First-principles data

We ran EAM (force field) on Pd8Al (space group I4/mmm) and found that its cell volume per atom is 15 Å^3/atom.
When YFe4As2 (space group P42/mnm) is calculated with MACE-MPA-0 (machine-learned potential), the cell volume per atom is 14 Å^3/atom.